Calculated properties

PBEsol gives a (001)-cut slab of Rh2Ta (about 12 Å thick, with Ir for the outermost Rh) a calculated band gap of 0.00 eV.
In the lab, Ru2Si3 (P-4c2) shows a band gap of 0.44 eV (tetragonal (high-temperature), high-temperature phase, from resistivity, resistivity vs temperature). HSE06 predicts that tetragonal Ru2Si3 has a calculated band gap of 0.89 eV.
PBEsol gives the (100) facet of Cd5S2Te3 (space group Imm2) (8.8 Å film) a calculated band gap of 1.53 eV.
r2SCAN predicts that the (100) facet of SnNbTa (space group I4mm) (5.3 Å film) has a calculated band gap of 0.00 eV.
r2SCAN gives AlCu3Zr2 (space group Fmmm) a calculated band gap of 0.00 eV.
PBEsol+DMFT predicts that Mn3N2 (space group R-3c) has a calculated band gap of 0.00 eV.
LDA predicts that Sn2PbRb2Se4 (space group C2/m) has a calculated band gap of 0.65 eV.
HSE06 gives a (010)-cut slab of Ni2V4P3 (about 10 Å thick ({10-10} on the underlying hexagonal axes)) a calculated band gap of 0.00 eV.
HSE06+D3(BJ) gives a sheet of PtTeSe4 (space group P-1) (3 layers) a calculated band gap of 0.70 eV.
HSE06 gives the (001) surface of Bi2O2Se (space group C2/c) (5.7 Å film) a calculated band gap of 2.88 eV.
r2SCAN predicts that Ga4BNP4 (space group Cm) has a calculated band gap of 0.74 eV.
PBEsol predicts that the (110) facet of BeSr3N2O (space group P4/mmm) (13.2 Å film) has a calculated band gap of 0.94 eV.